Crystal & System & Functional & Remark & Adsorption energy before reaction (negative if bound) [eV] \\
\hline
Si(111) with every top Si atom bearing a single H & etch step (*Si)3SiCl + HCl(g) → (*Si)2SiCl2 + *SiH (HCl breaking the Si-Si back bond), simulation cell with a 1.15 nm² cross-section parallel to the surface & rev-vdW-DF2//r²SCAN+rVV10 & not checked against measurements & -0.18 \\